First-principles data

[r²SCAN] monoclinic NaLaNiWO6 [P2_1]: formation enthalpy = -2.5 eV per atom
[r²SCAN+U] AgNiF6 [P-1]: formation enthalpy = -1.5 eV per atom
[GGA-PBE] rhombohedral Ca2Co15Ni2 [R-3m]: formation enthalpy = 0.0 eV per atom
[GGA-PBE] Cs5Na3Se4 [R3]: formation enthalpy = -1.0 eV per atom
[r²SCAN] rhombohedral Ba4Mn2TiSiO12 [R-3m]: formation enthalpy = -2.9 eV per atom
[r²SCAN] cubic LiCuO2 [Fd-3m]: formation enthalpy = -1.3 eV per atom
[r²SCAN] triclinic Mn3O2(PO4)2 [P-1]: formation enthalpy = -2.2 eV per atom
[r²SCAN+rVV10] rhombohedral CuNiF6 [R-3]: formation enthalpy = -1.8 eV per atom
[GGA-PBE] cubic LaF (lanthanum monofluoride) [Fm-3m]: formation enthalpy = -2.4 eV per atom
[r²SCAN+D4] HS2O3Cl3 [P1]: formation enthalpy = -0.6 eV per atom
[r²SCAN+rVV10] monoclinic BiSnBr2 [P2_1/m]: formation enthalpy = -0.6 eV per atom
[r²SCAN+rVV10] orthorhombic TlMn2Cr2O8 [Cmcm]: formation enthalpy = -2.0 eV per atom
[r²SCAN+U] orthorhombic RaNiO2 [Cmcm]: formation enthalpy = -1.9 eV per atom
[r²SCAN] hexagonal KNb3Se6 [P6_322]: formation enthalpy = -1.2 eV per atom
[r²SCAN+U] Li4Fe5(PO4)6 [P-1]: formation enthalpy = -2.3 eV per atom
[r²SCAN] hexagonal LaRh6Si4 [P-6m2]: formation enthalpy = -1.0 eV per atom
[r²SCAN] tetragonal LiRe2O6 [P4_2/mnm]: formation enthalpy = -1.8 eV per atom
[GGA-PBE] monoclinic Sr3MoO6 [P2_1/c]: formation enthalpy = -2.6 eV per atom
[r²SCAN+U] Co4O3(AsO4)2 [P-1]: formation enthalpy = -1.3 eV per atom
[GGA-PBE] orthorhombic CaNiSi2 [Cmcm]: formation enthalpy = -0.6 eV per atom
[GGA-PBE] rhombohedral Cs2LiScCl6 [R-3m]: formation enthalpy = -2.1 eV per atom
[r²SCAN] VMoBe4 [F-43m]: formation enthalpy = -0.3 eV per atom
[r²SCAN] La2CeO5 [C2/c]: formation enthalpy = -3.7 eV per atom
[r²SCAN] hexagonal HfCo3BeB [P6/mmm]: formation enthalpy = -0.4 eV per atom
[r²SCAN] orthorhombic CsMgScF6 [Imma]: formation enthalpy = -3.9 eV per atom
[r²SCAN+U] monoclinic Ca4Mn3SnO12 [P2_1/m]: formation enthalpy = -2.5 eV per atom
[r²SCAN+U] rhombohedral Ba4Mn3SnO12 [R-3m]: formation enthalpy = -2.5 eV per atom
[r²SCAN] tetragonal CsSrOsO4 [P4/nmm]: formation enthalpy = -1.9 eV per atom
[GGA-PBE] rhombohedral LuNi3 [R-3m]: formation enthalpy = -0.4 eV per atom
[r²SCAN+rVV10] trigonal NaLuTe2 [P-3m1]: formation enthalpy = -1.5 eV per atom
[GGA-PBE] KWF7 [R3m]: formation enthalpy = -2.8 eV per atom
[r²SCANh] orthorhombic Ba2SiS4 (barium thiosilicate) [Pnma]: formation enthalpy = -1.8 eV per atom